TiN(100) surface without adsorbates, reaction MgCp2 → Mg(C5H5)* + C5H5* (dissociative adsorption), surface cell area 1.16 nm²
functional: r2SCAN+rVV10
remark: a structure isn't fully relaxed; the saddle covers only a later part of the step; the saddle may be that of another motion
TS bond length r(Mg–C), shortest of 5 bonds broken in the reaction: 3.50 Å
TS bond length r(Mg–C), longest of 5 bonds broken in the reaction: 5.72 Å
lower limit of the transition-state imaginary frequency: 63 cm^-1